Relaxed structures from a DFT study of Mo on Si's site near the interface of amorphous SiO2 on monolayer MoS2

They can include metastable forms and reference structures, such as a clean host or a free molecule. Learned potentials proposed many of the starting structures, and made any amorphous part.

A periodic cell (H8Mo17O86S32Si40, charge -2), relaxed in r2SCAN+rVV10:
183
Lattice="12.6898 0 0 0 10.9897 0 0 0 22.2049" pbc="T T T"
S 0.948 0.073 1.534
S 4.112 0.072 1.534
S 7.291 0.073 1.528
S 10.462 0.065 1.542
S 2.526 2.822 1.536
S 5.703 2.816 1.531
S 8.876 2.818 1.533
S 12.054 2.819 1.536
S 0.946 5.566 1.54
S 4.115 5.561 1.53
S 7.291 5.556 1.538
S 10.478 5.565 1.542
S 5.702 8.314 1.537
S 8.88 8.323 1.536
S 12.04 8.312 1.547
S 2.534 8.313 1.562
Mo 0.945 1.894 3.09
Mo 4.115 1.906 3.082
Mo 7.284 1.895 3.085
Mo 10.462 1.907 3.082
Mo 5.691 4.644 3.084
Mo 8.888 4.648 3.087
Mo 12.052 4.647 3.093
Mo 2.539 4.654 3.091
Mo 0.936 7.393 3.097
Mo 4.115 7.378 3.089
Mo 7.298 7.394 3.078
Mo 10.456 7.397 3.09
Mo 8.855 10.143 3.092
Mo 12.065 10.148 3.091
Mo 2.523 10.155 3.095
Mo 5.71 10.16 3.082
S 4.118 0.082 4.635
S 7.283 0.077 4.646
S 10.461 0.068 4.622
S 2.533 2.818 4.64
S 5.702 2.816 4.637
S 8.873 2.814 4.637
S 12.051 2.814 4.637
S 0.949 5.562 4.649
S 4.122 5.56 4.647
S 7.29 5.561 4.631
S 10.468 5.566 4.633
S 2.533 8.313 4.64
S 5.709 8.31 4.617
S 8.867 8.308 4.637
S 12.044 8.316 4.647
S 0.949 0.075 4.653
H 10.868 0.934 6.644
H 10.904 6.347 6.701
H 5.077 8.937 6.662
O 4.721 9.385 7.444
O 10.919 1.202 7.573
O 10.936 6.554 7.653
H 10.226 8.229 7.701
O 9.682 9.035 7.741
O 10.851 3.897 7.768
O 0.519 2.661 7.949
O 7.266 9.959 8.117
Si 11.584 2.518 8.18
Si 5.696 10.131 8.476
O 5.234 0.691 8.611
Si 10.745 5.265 8.626
O 3.038 2.178 8.808
Si 8.455 9.065 8.769
O 7.915 7.579 9.147
Si 1.499 2.376 9.216
O 9.267 5.317 9.295
Si 4.494 1.838 9.449
O 5.433 3.143 9.431
O 6.531 5.427 9.476
O 11.948 5.269 9.714
O 11.413 2.344 9.816
Si 7.952 6.124 9.808
O 0.946 1.006 9.935
O 5.537 9.48 9.951
O 8.877 9.705 10.195
O 1.298 3.589 10.294
Si 5.464 4.514 10.272
O 3.968 5.11 10.32
O 1.605 6.172 10.457
O 3.738 7.651 10.545
Si 12.164 1.156 10.629
Si 0.535 4.971 10.649
O 11.259 10.813 10.552
O 4.307 1.5 11.025
Si 3.105 6.266 11.033
Si 4.491 8.96 11.037
Si 9.747 10.671 11.106
O 9.05 1.16 11.161
O 3.365 10.087 11.337
O 8.011 6.058 11.432
O 5.851 4.356 11.842
O 10.462 5.903 11.954
Si 3.705 0.481 12.115
O 12.452 1.537 12.194
O 9.041 3.609 12.163
O 0.127 5.029 12.238
Si 9.047 5.231 12.347
O 6.889 2.091 12.385
Si 8.512 2.088 12.373
O 5.349 8.675 12.389
O 0.651 10.111 12.52
O 12.362 7.63 12.618
O 9.801 10.093 12.633
O 2.369 1.121 12.748
O 3.109 6.169 12.664
Si 11.784 6.133 12.843
Si 0.852 0.658 13.02
Si 6 3.282 13.03
O 4.798 0.084 13.248
O 7.303 10.271 13.319
Si 0.444 8.791 13.422
Si 5.779 9.802 13.477
O 4.574 2.832 13.639
O 8.962 1.308 13.748
O 1.931 8.262 13.809
Si 8.8 10.665 13.785
O 8.814 5.533 13.904
Si 2.642 6.83 14.072
O 6.84 3.874 14.291
O 11.34 6.024 14.404
O 0.606 0.727 14.62
O 12.3 9.27 14.741
O 1.548 5.911 14.841
O 5.63 9.136 14.931
Si 9.843 6.005 15.049
O 3.939 7.076 15.018
Si 4.001 2.824 15.174
O 2.616 3.623 15.177
O 9.121 10.027 15.21
O 9.213 7.418 15.514
Si 12.601 10.608 15.621
O 3.833 1.314 15.688
Si 6.648 3.742 15.898
Si 1.655 4.689 15.913
Si 4.735 8.186 15.876
O 5.053 3.633 16.13
O 11.309 0.334 16.241
O 0.265 3.94 16.304
O 9.881 4.957 16.278
Si 9.146 8.829 16.288
O 7.371 2.38 16.428
O 7.318 4.974 16.721
O 3.731 9.199 16.682
Mo 2.513 0.479 16.799
O 0.985 10.303 16.776
O 5.723 7.487 16.969
O 10.506 8.857 17.153
O 7.816 9.021 17.212
O 2.287 5.277 17.292
Si 8.78 4.909 17.472
O 1.515 1.98 17.588
Si 10.863 0.839 17.72
O 9.261 1.025 17.678
Si 0.302 3.009 17.682
Si 8.103 2.124 17.866
O 11.59 2.253 17.997
Si 6.578 8.37 18.062
O 8.805 3.529 18.307
Si 3.834 9.588 18.3
O 9.121 6.157 18.411
O 3.549 0.173 18.453
Si 11.089 9.066 18.658
O 5.416 9.33 18.694
H 6.332 1.087 18.832
O 12.576 8.448 18.768
O 11.176 10.687 18.842
O 0.59 4.069 18.888
Si 1.862 5.086 18.871
O 7.047 1.705 19.007
O 2.698 8.692 19.018
O 7.296 7.677 19.332
O 1.444 6.497 19.504
Si 8.83 7.185 19.636
Si 1.271 8.098 19.567
O 9.98 8.343 19.612
H 3.299 3.589 19.684
O 3.108 4.529 19.737
O 0.994 8.665 21.043
O 8.919 6.475 21.065
H 8.149 6.132 21.533
H 1.663 8.568 21.736

A periodic cell (H8Mo17O86S32Si40), relaxed in r2SCAN+rVV10:
183
Lattice="12.6898 0 0 0 10.9897 0 0 0 22.2049" pbc="T T T"
S 8.844 2.646 1.544
S 2.493 2.659 1.546
S 5.671 2.653 1.545
S 12.014 2.651 1.544
S 0.912 5.404 1.549
S 7.256 5.395 1.547
S 10.432 5.399 1.546
S 4.079 10.896 1.546
S 7.254 10.894 1.549
S 10.428 10.889 1.548
S 4.081 5.398 1.55
S 2.505 8.146 1.577
S 5.67 8.147 1.551
S 12.007 8.143 1.557
S 8.846 8.157 1.553
S 0.908 10.895 1.552
Mo 0.911 1.738 3.104
Mo 4.082 1.742 3.097
Mo 7.257 1.737 3.104
Mo 10.429 1.734 3.104
Mo 2.497 4.485 3.109
Mo 5.668 4.482 3.104
Mo 8.846 4.477 3.099
Mo 12.015 4.485 3.1
Mo 0.907 7.229 3.113
Mo 4.089 7.224 3.112
Mo 7.265 7.23 3.1
Mo 10.424 7.229 3.108
Mo 2.497 9.988 3.113
Mo 5.667 9.985 3.106
Mo 8.839 9.977 3.11
Mo 12.013 9.978 3.109
S 12.014 2.658 4.65
S 8.845 2.649 4.662
S 2.498 2.652 4.662
S 5.668 2.651 4.661
S 0.905 5.397 4.668
S 4.086 5.393 4.667
S 7.261 5.395 4.657
S 10.424 5.392 4.654
S 2.499 8.15 4.667
S 5.68 8.142 4.65
S 8.838 8.143 4.666
S 12.009 8.145 4.669
S 0.907 10.901 4.669
S 4.081 10.912 4.657
S 7.251 10.898 4.665
S 10.423 10.891 4.656
H 5.073 8.752 6.894
H 11.759 6.702 7.136
O 10.93 1.381 7.311
O 4.762 9.524 7.379
H 10.875 0.465 7.603
O 10.935 3.955 7.724
O 10.979 6.649 7.699
H 10.256 8.362 7.693
O 9.76 9.195 7.783
O 0.564 2.67 7.945
O 7.302 10.014 8.106
Si 11.625 2.56 8.156
Si 5.734 10.186 8.482
O 5.271 0.736 8.635
Si 10.808 5.305 8.615
O 3.071 2.193 8.812
Si 8.488 9.136 8.78
O 7.992 7.621 9.069
Si 1.534 2.385 9.224
O 9.313 5.368 9.219
O 5.466 3.206 9.402
O 6.579 5.483 9.435
Si 4.535 1.898 9.461
O 12.004 5.249 9.704
O 11.424 2.344 9.777
Si 8.006 6.173 9.757
O 0.958 1.012 9.921
O 5.584 9.466 9.922
Si 5.514 4.576 10.248
O 8.869 9.749 10.224
O 1.333 3.585 10.313
O 4.024 5.185 10.291
O 1.642 6.179 10.438
O 11.259 10.84 10.521
Si 12.18 1.176 10.62
O 3.727 7.721 10.558
Si 0.582 4.976 10.661
O 4.364 1.592 11.044
Si 3.137 6.309 11.023
Si 4.522 9.013 11.03
Si 9.758 10.713 11.125
O 9.081 1.209 11.164
O 3.428 10.178 11.295
O 8.072 6.116 11.377
O 5.899 4.414 11.819
O 10.513 5.942 11.923
Si 3.749 0.554 12.111
O 9.071 3.666 12.145
O 12.465 1.566 12.18
O 0.167 5.054 12.244
Si 9.089 5.29 12.316
O 6.922 2.147 12.385
Si 8.545 2.147 12.373
O 5.375 8.743 12.386
O 0.684 10.155 12.492
O 12.422 7.662 12.588
O 2.396 1.182 12.725
O 3.138 6.192 12.652
O 9.83 10.148 12.651
Si 11.825 6.173 12.827
Si 0.886 0.699 12.994
Si 6.038 3.347 13.015
O 4.815 0.145 13.265
O 7.327 10.334 13.335
Si 0.495 8.827 13.387
Si 5.803 9.864 13.481
O 4.607 2.895 13.628
O 8.995 1.372 13.749
O 1.993 8.323 13.771
Si 8.825 10.731 13.799
O 8.839 5.612 13.867
Si 2.678 6.88 14.047
O 6.864 3.939 14.285
O 11.365 6.09 14.383
O 0.657 0.756 14.602
O 12.354 9.293 14.719
O 1.562 5.998 14.831
O 5.638 9.198 14.935
Si 9.864 6.075 15.02
O 3.974 7.108 14.998
Si 4.027 2.923 15.151
O 2.647 3.72 15.159
O 9.153 10.101 15.226
O 9.232 7.484 15.497
Si 12.633 10.635 15.583
O 3.789 1.408 15.685
Si 6.685 3.796 15.891
Si 1.681 4.781 15.902
Si 4.754 8.222 15.859
O 5.087 3.669 16.133
O 11.37 0.359 16.245
O 9.901 5.024 16.247
O 0.305 4.015 16.31
Si 9.164 8.886 16.284
O 7.413 2.439 16.424
Mo 2.538 0.492 16.722
O 7.34 5.033 16.718
O 3.725 9.223 16.67
O 1.044 10.346 16.745
O 5.733 7.536 16.968
O 10.518 8.902 17.162
O 7.83 9.076 17.206
O 2.328 5.36 17.28
Si 8.812 4.975 17.448
O 1.554 1.982 17.459
Si 0.366 3.04 17.648
Si 10.912 0.882 17.715
O 9.317 1.088 17.655
Si 8.164 2.19 17.853
O 11.665 2.284 17.991
Si 6.599 8.416 18.051
O 8.856 3.599 18.292
Si 3.844 9.566 18.297
O 3.458 0.141 18.402
O 9.149 6.222 18.393
Si 11.107 9.115 18.661
O 5.428 9.379 18.689
O 12.599 8.502 18.767
O 11.208 10.735 18.846
H 6.553 1.009 18.913
O 0.734 4.031 18.886
Si 1.929 5.136 18.859
O 7.122 1.776 19.015
O 2.727 8.66 19.028
O 7.318 7.732 19.326
H 3.602 3.822 19.541
O 1.4 6.502 19.515
Si 8.856 7.24 19.619
Si 1.276 8.106 19.566
O 10.005 8.397 19.633
O 3.22 4.684 19.723
O 8.927 6.532 21.061
O 1.021 8.682 21.051
H 8.191 5.987 21.355
H 1.722 8.574 21.705

A periodic cell (H8Mo17O86S32Si40, charge +1, net moment 1 μB), relaxed in r2SCAN+rVV10:
183
Lattice="12.6898 0 0 0 10.9897 0 0 0 22.2049" pbc="T T T"
S 2.463 2.675 1.517
S 5.642 2.67 1.515
S 8.816 2.664 1.515
S 11.986 2.669 1.516
S 0.883 5.421 1.522
S 4.051 5.414 1.521
S 7.228 5.413 1.518
S 10.405 5.416 1.52
S 2.473 8.163 1.549
S 5.641 8.164 1.521
S 8.818 8.173 1.524
S 11.977 8.159 1.532
S 0.878 10.912 1.524
S 4.049 10.913 1.516
S 7.225 10.911 1.519
S 10.4 10.906 1.52
Mo 0.883 1.755 3.076
Mo 4.053 1.758 3.068
Mo 7.228 1.754 3.074
Mo 10.4 1.75 3.075
Mo 2.468 4.502 3.081
Mo 5.639 4.499 3.073
Mo 8.818 4.495 3.071
Mo 11.987 4.502 3.073
Mo 0.877 7.245 3.087
Mo 4.059 7.24 3.081
Mo 7.235 7.248 3.071
Mo 10.395 7.245 3.082
Mo 2.467 10.006 3.084
Mo 5.637 10.001 3.074
Mo 8.81 9.994 3.079
Mo 11.984 9.995 3.082
S 2.47 2.668 4.633
S 5.64 2.669 4.63
S 8.815 2.666 4.633
S 11.986 2.674 4.621
S 0.877 5.413 4.641
S 4.058 5.411 4.637
S 7.231 5.412 4.627
S 10.395 5.408 4.628
S 2.471 8.166 4.638
S 5.65 8.159 4.62
S 8.808 8.161 4.638
S 11.979 8.162 4.643
S 0.878 10.918 4.641
S 4.052 10.928 4.628
S 7.222 10.915 4.634
S 10.392 10.908 4.627
H 5.052 8.768 6.848
H 11.708 6.706 7.098
O 10.923 1.403 7.25
O 4.735 9.518 7.363
H 10.845 0.488 7.541
O 10.921 3.978 7.699
O 10.955 6.667 7.699
H 10.246 8.376 7.694
O 9.744 9.205 7.784
O 0.552 2.689 7.913
Si 11.61 2.576 8.106
O 7.28 10.013 8.087
Si 5.712 10.183 8.457
O 5.251 0.733 8.617
Si 10.787 5.317 8.604
O 3.061 2.207 8.8
Si 8.464 9.137 8.766
O 7.966 7.622 9.056
Si 1.517 2.391 9.191
O 9.295 5.371 9.221
Si 4.521 1.894 9.445
O 5.465 3.193 9.421
O 6.553 5.481 9.452
O 11.395 2.337 9.724
O 11.983 5.256 9.698
Si 7.983 6.177 9.748
O 0.938 1.009 9.874
O 5.565 9.468 9.903
O 8.83 9.75 10.219
O 1.308 3.578 10.296
Si 5.505 4.561 10.267
O 4.006 5.146 10.337
O 1.632 6.172 10.45
O 11.236 10.83 10.487
Si 12.153 1.169 10.556
Si 0.563 4.971 10.645
O 3.744 7.689 10.572
O 4.345 1.571 11.029
Si 3.124 6.292 11.036
Si 4.526 8.996 11.018
Si 9.74 10.708 11.104
O 9.075 1.211 11.158
O 3.414 10.142 11.305
O 8.046 6.131 11.371
O 5.894 4.394 11.846
O 10.487 5.935 11.912
Si 3.735 0.532 12.088
O 12.445 1.561 12.119
O 9.037 3.674 12.151
O 0.149 5.044 12.234
Si 9.057 5.299 12.305
O 6.917 2.12 12.408
Si 8.543 2.145 12.368
O 5.394 8.747 12.375
O 0.67 10.14 12.471
O 12.397 7.651 12.57
O 9.826 10.148 12.636
O 2.384 1.159 12.717
O 3.113 6.199 12.675
Si 11.802 6.159 12.805
Si 0.859 0.698 12.928
Si 6.04 3.322 13.031
O 4.802 0.144 13.258
Si 0.46 8.817 13.364
O 7.332 10.341 13.363
Si 5.807 9.873 13.465
O 9.012 1.377 13.746
O 4.603 2.862 13.657
O 1.939 8.312 13.819
Si 8.84 10.737 13.793
O 8.809 5.635 13.858
Si 2.656 6.88 14.066
O 6.852 3.903 14.321
O 11.353 6.086 14.368
O 0.595 0.786 14.537
O 12.31 9.307 14.695
O 1.583 5.959 14.877
O 5.617 9.223 14.93
Si 9.85 6.085 14.999
O 3.947 7.133 15.026
Si 4.042 2.88 15.171
O 2.656 3.658 15.249
O 9.197 10.125 15.228
O 9.244 7.498 15.502
Si 12.625 10.657 15.513
O 3.739 1.332 15.694
Si 6.709 3.733 15.923
Si 4.762 8.24 15.855
Si 1.726 4.773 15.962
O 5.111 3.544 16.189
O 9.888 5.022 16.219
O 11.468 0.372 16.337
Si 9.175 8.904 16.281
O 0.359 3.999 16.427
O 7.469 2.393 16.455
O 1.161 10.324 16.587
O 3.742 9.261 16.701
Mo 2.576 0.47 16.822
O 7.332 4.981 16.759
O 5.731 7.558 16.972
O 10.519 8.932 17.177
O 7.83 9.092 17.194
O 2.4 5.35 17.324
O 1.582 1.894 17.409
Si 8.831 4.961 17.443
O 9.398 1.072 17.75
Si 0.423 3.03 17.743
Si 10.984 0.851 17.813
Si 8.227 2.17 17.877
O 11.77 2.239 18.124
Si 6.626 8.416 18.058
O 8.939 3.583 18.279
Si 3.871 9.461 18.348
O 3.421 0.061 18.428
O 9.17 6.212 18.378
O 12.632 8.453 18.709
Si 11.132 9.072 18.672
O 5.432 9.332 18.744
O 7.096 1.708 18.933
Si 2.056 5.132 18.916
O 11.284 10.685 18.913
O 0.975 3.902 18.98
O 2.728 8.583 19.038
O 7.351 7.725 19.32
O 1.377 6.441 19.544
H 3.937 4.075 19.565
Si 8.877 7.205 19.625
Si 1.258 8.046 19.581
O 10.047 8.347 19.644
H 7.344 1.435 19.819
O 3.39 4.837 19.767
O 8.935 6.47 21.047
O 0.982 8.67 21.03
H 8.149 6.077 21.441
H 1.613 8.524 21.749

A periodic cell (H8Mo17O86S32Si40, charge +1, net moment 1 μB), relaxed in r2SCAN+rVV10:
183
Lattice="12.6898 0 0 0 10.9897 0 0 0 22.2049" pbc="T T T"
S 2.381 2.705 1.521
S 5.561 2.698 1.518
S 8.735 2.694 1.521
S 11.902 2.7 1.521
S 3.968 5.443 1.523
S 7.149 5.441 1.522
S 10.323 5.445 1.529
S 0.799 5.453 1.528
S 5.56 8.195 1.524
S 8.736 8.202 1.53
S 11.892 8.19 1.54
S 0.793 10.944 1.532
S 3.966 10.943 1.521
S 7.143 10.941 1.523
S 10.317 10.935 1.525
S 2.39 8.195 1.557
Mo 0.8 1.786 3.081
Mo 3.972 1.788 3.072
Mo 7.146 1.783 3.078
Mo 10.317 1.78 3.08
Mo 2.385 4.532 3.085
Mo 5.559 4.527 3.075
Mo 8.736 4.523 3.078
Mo 11.904 4.532 3.079
Mo 0.794 7.277 3.094
Mo 3.978 7.271 3.083
Mo 7.153 7.276 3.075
Mo 10.311 7.275 3.089
Mo 2.385 10.037 3.091
Mo 5.554 10.032 3.079
Mo 8.726 10.024 3.083
Mo 11.9 10.025 3.089
S 2.388 2.699 4.637
S 5.558 2.699 4.634
S 8.733 2.694 4.639
S 11.905 2.706 4.623
S 0.795 5.444 4.647
S 3.976 5.441 4.638
S 7.147 5.441 4.631
S 10.312 5.438 4.637
S 2.39 8.197 4.644
S 5.567 8.188 4.622
S 8.723 8.191 4.644
S 7.139 10.945 4.639
S 10.306 10.937 4.631
S 0.795 10.95 4.648
S 3.971 10.959 4.633
S 11.896 8.193 4.651
H 4.932 8.781 6.834
H 11.776 6.686 7.139
O 11.033 1.359 7.195
O 4.665 9.539 7.365
H 10.844 0.477 7.533
O 10.975 3.95 7.676
O 11.017 6.64 7.731
H 10.274 8.383 7.681
O 9.759 9.204 7.76
O 0.611 2.682 7.912
O 7.248 9.912 8.019
Si 11.668 2.546 8.074
Si 5.7 10.122 8.453
Si 10.838 5.272 8.606
O 5.303 0.682 8.681
Si 8.469 9.114 8.731
O 3.102 2.155 8.825
O 8.055 7.588 9.067
Si 1.554 2.342 9.196
O 9.347 5.317 9.224
O 5.505 3.175 9.387
O 6.622 5.459 9.427
Si 4.569 1.869 9.466
O 11.417 2.277 9.68
O 12.011 5.176 9.72
O 0.953 0.944 9.83
Si 8.051 6.142 9.752
O 5.575 9.35 9.873
Si 5.548 4.553 10.217
O 4.059 5.165 10.246
O 8.781 9.809 10.157
O 1.337 3.507 10.327
O 1.657 6.107 10.432
Si 12.168 1.104 10.511
O 11.228 10.778 10.464
Si 0.595 4.907 10.663
O 3.706 7.687 10.673
Si 3.148 6.236 11.024
Si 4.55 8.981 11.04
O 4.41 1.603 11.063
Si 9.722 10.707 11.071
O 9.106 1.229 11.152
O 3.48 10.175 11.281
O 8.112 6.097 11.377
O 5.914 4.403 11.801
O 10.556 5.969 11.955
Si 3.777 0.548 12.098
O 12.462 1.496 12.068
O 9.118 3.671 12.182
O 0.195 5.01 12.255
Si 9.133 5.299 12.33
O 6.962 2.147 12.422
Si 8.591 2.15 12.38
O 5.432 8.765 12.392
O 0.775 10.098 12.54
O 9.766 10.11 12.588
O 2.409 1.174 12.692
O 3.138 6.023 12.651
O 12.501 7.629 12.7
Si 0.889 0.688 12.911
Si 11.879 6.138 12.856
Si 6.069 3.359 13.004
O 4.816 0.152 13.288
Si 0.635 8.778 13.455
Si 5.787 9.859 13.534
O 7.318 10.329 13.514
O 4.613 2.929 13.628
O 9.05 1.354 13.742
O 2.124 8.214 13.8
Si 8.861 10.716 13.799
O 8.876 5.627 13.885
Si 2.763 6.742 14.047
O 6.867 3.963 14.29
O 11.425 6.009 14.415
O 0.564 0.874 14.493
O 12.598 9.297 14.841
O 1.648 5.891 14.894
Si 9.921 6.041 15.039
O 4.107 6.884 14.954
O 5.507 9.173 14.966
Si 4.094 2.915 15.15
O 9.341 10.094 15.195
O 2.66 3.582 15.379
O 9.35 7.465 15.547
O 3.83 1.343 15.648
Si 0.146 10.722 15.56
Si 6.754 3.76 15.891
Si 4.815 8.023 15.852
Si 1.726 4.743 16.024
O 5.153 3.584 16.166
O 9.944 4.969 16.254
Si 9.261 8.899 16.273
O 7.493 2.393 16.375
O 11.678 0.338 16.458
O 0.356 3.952 16.463
O 1.483 10.569 16.535
O 7.393 4.977 16.75
O 3.693 8.778 16.768
O 5.919 7.417 16.889
Mo 2.654 0.922 16.988
O 7.888 9.107 17.139
O 10.566 8.953 17.213
O 2.34 5.348 17.401
Si 8.872 4.908 17.467
O 9.42 1.033 17.563
Si 10.99 0.851 17.831
Si 8.241 2.108 17.801
O 1.541 2.045 17.873
Si 0.284 3.164 17.892
Si 6.709 8.353 17.976
O 3.719 0.071 18.21
O 11.665 2.295 18.182
Si 3.91 9.401 18.246
O 8.914 3.511 18.278
O 9.245 6.125 18.434
O 5.491 9.265 18.622
O 12.685 8.577 18.718
Si 11.15 9.11 18.711
H 6.83 0.755 18.946
O 7.209 1.637 18.944
Si 1.943 5.222 18.987
O 11.207 10.726 18.99
O 0.657 4.198 19.062
O 2.738 8.85 19.185
O 7.433 7.707 19.261
O 1.488 6.621 19.615
Si 8.935 7.172 19.633
Si 1.288 8.221 19.644
O 3.241 4.609 19.718
O 10.111 8.305 19.666
H 3.298 4.607 20.678
O 8.941 6.493 21.085
O 0.904 8.806 21.085
H 8.177 6.002 21.403
H 1.522 8.693 21.822

A periodic cell (H8Mo17O86S32Si40, charge +2), relaxed in r2SCAN+rVV10:
183
Lattice="12.6898 0 0 0 10.9897 0 0 0 22.2049" pbc="T T T"
S 2.433 2.715 1.558
S 5.607 2.708 1.556
S 8.781 2.701 1.553
S 11.955 2.707 1.553
S 7.193 5.449 1.556
S 0.852 5.461 1.562
S 4.019 5.454 1.561
S 10.371 5.453 1.559
S 2.441 8.203 1.591
S 5.605 8.203 1.558
S 8.783 8.206 1.558
S 11.944 8.196 1.573
S 7.188 10.949 1.557
S 10.367 10.942 1.554
S 0.847 10.951 1.565
S 4.015 10.952 1.559
Mo 0.85 1.794 3.113
Mo 4.02 1.797 3.108
Mo 7.194 1.792 3.111
Mo 10.366 1.787 3.108
Mo 2.435 4.541 3.119
Mo 5.605 4.537 3.111
Mo 8.784 4.532 3.107
Mo 11.953 4.542 3.108
Mo 0.843 7.284 3.125
Mo 4.028 7.28 3.12
Mo 7.199 7.285 3.104
Mo 10.359 7.282 3.116
Mo 2.434 10.045 3.125
Mo 5.602 10.038 3.113
Mo 8.774 10.03 3.11
Mo 11.95 10.033 3.117
S 11.953 2.715 4.647
S 2.437 2.708 4.67
S 5.608 2.707 4.667
S 8.784 2.703 4.665
S 4.026 5.45 4.674
S 10.361 5.447 4.661
S 0.844 5.451 4.676
S 7.198 5.452 4.66
S 2.438 8.205 4.675
S 5.62 8.197 4.657
S 8.772 8.198 4.667
S 11.944 8.201 4.676
S 10.355 10.942 4.652
S 0.843 10.958 4.676
S 4.021 10.966 4.666
S 7.19 10.951 4.666
H 4.788 8.618 7.07
O 11.023 1.378 7.168
H 11.857 6.787 7.317
O 4.626 9.512 7.384
H 10.774 0.524 7.539
O 10.943 3.976 7.658
O 11.001 6.669 7.743
H 10.233 8.384 7.683
O 9.707 9.201 7.741
O 0.582 2.711 7.892
O 7.213 9.927 8.02
Si 11.639 2.573 8.055
Si 5.666 10.131 8.456
O 5.255 0.692 8.629
Si 10.806 5.29 8.603
Si 8.427 9.114 8.727
O 3.071 2.17 8.801
O 7.993 7.59 9.049
Si 1.524 2.357 9.174
O 9.306 5.331 9.197
Si 4.532 1.866 9.447
O 5.479 3.163 9.397
O 6.576 5.454 9.428
O 11.378 2.291 9.654
O 11.986 5.184 9.708
Si 8.006 6.144 9.738
O 0.917 0.957 9.798
O 5.557 9.391 9.892
Si 5.516 4.539 10.231
O 8.76 9.79 10.158
O 1.309 3.513 10.312
O 4.021 5.136 10.275
O 1.632 6.114 10.429
O 11.199 10.787 10.438
Si 12.132 1.116 10.48
O 3.713 7.669 10.623
Si 0.57 4.911 10.652
O 4.369 1.565 11.037
Si 3.123 6.24 11.019
Si 4.524 8.971 11.036
O 9.075 1.218 11.144
Si 9.7 10.7 11.062
O 3.43 10.141 11.295
O 8.074 6.098 11.36
O 5.891 4.388 11.815
O 10.518 5.948 11.93
O 12.431 1.517 12.035
Si 3.74 0.526 12.088
O 9.074 3.666 12.171
O 0.165 5.003 12.243
Si 9.091 5.294 12.312
O 6.936 2.128 12.43
Si 8.564 2.14 12.372
O 5.397 8.747 12.393
O 0.709 10.107 12.489
O 12.461 7.617 12.639
O 9.766 10.111 12.583
O 2.376 1.158 12.689
O 3.107 6.079 12.653
Si 11.839 6.129 12.827
Si 0.846 0.692 12.871
Si 6.048 3.34 13.013
O 4.785 0.142 13.279
Si 0.561 8.784 13.393
Si 5.776 9.859 13.509
O 7.305 10.327 13.465
O 4.598 2.89 13.639
O 9.034 1.349 13.735
O 2.053 8.262 13.792
Si 8.842 10.712 13.784
O 8.833 5.635 13.865
Si 2.712 6.799 14.041
O 6.833 3.948 14.308
O 11.387 6.022 14.389
O 0.505 0.862 14.458
O 12.472 9.292 14.763
O 1.596 5.945 14.885
Si 9.882 6.046 15.013
O 4.042 6.956 14.97
O 5.526 9.193 14.959
Si 4.053 2.919 15.147
O 9.296 10.095 15.194
O 2.648 3.647 15.306
O 9.315 7.466 15.54
Si 0.02 10.707 15.481
O 3.722 1.345 15.661
Si 4.797 8.075 15.848
Si 6.723 3.738 15.906
Si 1.715 4.78 15.988
O 5.121 3.536 16.19
O 9.903 4.969 16.224
Si 9.232 8.895 16.269
O 11.611 0.346 16.426
O 7.475 2.378 16.394
O 0.355 3.98 16.456
O 1.377 10.495 16.468
O 7.353 4.957 16.776
O 3.7 8.905 16.756
O 5.864 7.444 16.907
Mo 2.614 0.714 16.953
O 10.551 8.953 17.199
O 7.871 9.093 17.155
O 2.364 5.362 17.362
Si 8.854 4.909 17.455
O 9.417 1.039 17.65
O 1.605 2.006 17.676
Si 10.993 0.843 17.839
Si 8.227 2.115 17.811
Si 0.339 3.134 17.845
Si 6.692 8.352 17.998
O 11.738 2.258 18.176
O 3.636 0.041 18.279
O 8.931 3.514 18.269
Si 3.911 9.36 18.299
O 9.238 6.125 18.422
O 12.674 8.544 18.716
Si 11.143 9.091 18.696
O 5.47 9.233 18.687
O 7.092 1.603 18.84
Si 2.013 5.207 18.958
O 11.241 10.706 18.978
O 0.83 4.066 19.051
O 2.722 8.763 19.179
O 7.417 7.681 19.27
H 3.977 4.202 19.434
O 1.428 6.551 19.59
Si 8.928 7.162 19.628
Si 1.261 8.15 19.645
H 7.338 1.286 19.712
O 10.097 8.303 19.657
O 3.329 4.809 19.796
O 8.946 6.482 21.081
O 0.905 8.731 21.095
H 8.165 6.029 21.415
H 1.533 8.607 21.821
